Computed values

Q: What does r2SCAN+rVV10//rev-vdW-DF2 give for the reaction CH2OH* → CH2* + OH* on Co/Si-terminated CoSi2(110) (remark: not checked against measurements)?
A: The ΔEr (each adsorbed species calculated separately) is -1.60 eV.

Q: What does RPBE//rev-vdW-DF2 give for the reaction AlH(CH3)2* → Al(CH3)2* + H* on Al-terminated γ-TiAl(110) precovered with 8.8 Cl per nm² (surface cell area 1.37 nm²) (remark: this method puts whole depositions too far uphill; the surface itself rearranges; the layer rearranges into a lower form than its reference; it may split as it lands; an adsorbed state may be short-lived; the layer has a lower arrangement that the search missed; the search may have missed a lower arrangement of the layer; may include a further rebuilding of the surface; the layer is metastable)?
A: The ΔEr (each adsorbed species calculated separately) is -0.10 eV.

Q: What does r2SCAN+rVV10 give for the etch step (*NH)(*O)SiF2 + HF(g) → (*NH)SiF3 + *OH (HF breaking the Si-O back bond, with a neighbouring group of the surface as the proton's relay; once the site has reacted with 1 HF) on amorphous Si2N2O with surface concentrations [NH2] = 1.7 nm⁻², [OH] = 3.4 nm⁻² and [NH] = 3.4 nm⁻² (the Si atom with initial neighbours F 1.58 Å, F 1.60 Å, O 1.62 Å, N 1.68 Å, cleaving its 1.62 Å bond, 1.18 nm² slab cell) (remark: not checked against measurements; its edge-sharing tetrahedra may be unusually reactive; one patch of a glass that a learned potential made; one site of one small amorphous model; the surface is metastable, as it has a lower form)?
A: The product energy minus the sum of the isolated reactant energies is -0.16 eV.

Q: What does optB88-vdW//rev-vdW-DF2 give for the reaction Ni(tmeda)Cl* → Ni(tmeda)* + Cl* on Ni/Si-terminated NiSi(010) (axes b < a < c) (tmeda: tetramethylethylenediamine) (remark: this method puts whole depositions too far uphill)?
A: The ΔEr (each adsorbed species calculated separately) is -0.48 eV.

Task: estimate the RPBE//rev-vdW-DF2 result for the surface reaction Al(CH3)2Cl2* → Al(CH3)Cl2* + CH3* on θ-phase CuAl2(101) (Al/Cu termination) (remark: this method puts whole depositions too far uphill).
Answer: ΔEr (each adsorbed species calculated separately) -0.24 eV

Task: estimate the RPBE//rev-vdW-DF2 result for the reaction Al(dmap)(CH3)2* → Al(dmap)(CH3)* + CH3* on Al-terminated NiAl(100) (dmap: 1-dimethylamino-2-propoxide) (remark: this method puts whole depositions too far uphill).
Answer: ΔEr (each adsorbed species calculated separately) -0.78 eV

Q: What does PBE0-D3(BJ) on r2SCAN+rVV10 geometries give for the reaction Ti-O + HCl → Ti-Cl + H-O of one molecule with one Ti-O bond in amorphous SrTiO3 (at one 1.78 Å bond picked for a low product, with the attacked Ti bonded to 4 O, and the leaving O to 1 Ti and 3 Sr at angles of 91°, 107° and 148° to the bond) (remark: the same calculation in r2SCAN+rVV10 missed its lab check on reaction energies; a learned potential made the glass; other bonds change too; the search is unsure in glasses with a metal; the molecule falls apart with no barrier; the attacked bond doesn't fully break; includes a lasting rearrangement of the glass)?
A: The ΔrE relative to the infinitely separated molecule and glass, negative if exoergic is -1.62 eV.

Task: estimate the RPBE//rev-vdW-DF2 result for the reaction CHCHCHCHCH* + O* → CHCHCHCHC* + OH* on Pt(111) (remark: not checked against measurements).
Answer: ΔEr (each adsorbed species calculated separately) -0.13 eV